Computed values

Calculations on AgCu4Al5 intermetallic in C2/m with PBEsol+D3 (remark: doubtful: it includes the strain energy of another functional's geometry) yield a formation energy from the elements of -0.2 eV per atom.

Calculations on a 2D slab of In5GaSe6 (indium gallium selenide) (biaxial strain ε∥ = +0.75%) with r2SCAN (remark: doubtful) yield a mh* (harmonic average over directions) of 3.761 mₑ.

With GFN1-xTB (tight binding), we obtain for SnSi7 in R3m (+1% biaxial strain in the (0001) plane) a calculated band gap of 0.2 eV.

With PW91, we obtain for PbMgSeTe in R3m a conduction-band effective mass of 0.23 mₑ.

With PBEsol, we obtain for Cu2CdWO4 in I4mm a lattice constant a of 5.541 Å, a c-axis lattice parameter of 8.281 Å, a D_calc of 6.365 g/cc, a mean nearest-neighbour (NN) spacing of 1.995 Å, a d_min(W–first shell) of 1.891 Å and a longest W–neighbour distance in the first coordination sphere of 1.891 Å.

With r2SCAN, we obtain for ordered In0.5Ga0.5Sb0.5As0.5 in R3m an average volume per atom of 29 Å^3/atom.

Calculations on AgRu intermetallic in P-6m2 with PBE yield a formation energy from the elements of 0.6 eV per atom.

Calculations on Fe2Co3Ga intermetallic in P4/mmm (biaxial ε∥ = +1.5%, (100) plane) with PET-OMat-S (machine-learned potential) yield an average volume per atom of 12 Å^3/atom.

With PBE+D3(BJ), we obtain for ordered ZrS1.5Se0.5 in P3m1 (using the Mo2S3Se cell parameters) a mean nearest-neighbour (NN) spacing of 2.509 Å and a mean bond length between the Zr site and its 6 nearest neighbours of 2.529 Å.

With PBE, we obtain for CoSnN2 (cobalt tin nitride) in P3m1 a D_calc of 6.544 g/cc, a mean nearest-neighbour (NN) spacing of 2.007 Å, a lattice constant a of 3.295 Å, a c-axis lattice parameter of 5.551 Å and a mean bond length between the Co site and its 4 nearest neighbours of 1.965 Å.

With PBEsol, we obtain for RuVO4 in Cmmm (+1% biaxial strain in the (001) plane) a density of electronic states g(E) within roughly 0.2 eV on either side of the Fermi level of 0.549 states/eV per atom, a strain-induced change in total energy of 2.680 meV atom⁻¹ and a mean biaxial stress (tension positive) of 4.705 GPa.

Calculations on Hf2N2O in P-1 with PBEsol yield a total-energy difference E − E(ordered P2/c) of 10.34 meV atom⁻¹.

With r2SCAN, we obtain for In2AlN2As in Pm (biaxial ε∥ = +1.6%, (010) plane) a density of electronic states g(E) within roughly 0.4 eV on either side of the Fermi level of 0.132 states/eV per atom.

With rev-vdW-DF2, we obtain for ZrMo3Fe3Ge6 (zirconium molybdenum iron germanide) in Cmm2 (remark: not the ground state) a density of electronic states g(E) within roughly 0.4 eV on either side of the Fermi level of 0.669 states/eV per atom, a spin polarisation of the electronic states near the Fermi level of -22.41 % and a largest on-site spin moment of 2.158 μB.

With PET-OMAD-S (machine-learned potential), we obtain for WCrSi4 in Cmmm (-0.8% biaxial strain in the (001) plane) a strain-induced change in total energy of 2.674 meV atom⁻¹ and a mean biaxial stress (tension positive) of -4.363 GPa.

Calculations on antiperovskite ZnCo3C with LDA yield an average volume per atom of 10 Å^3/atom.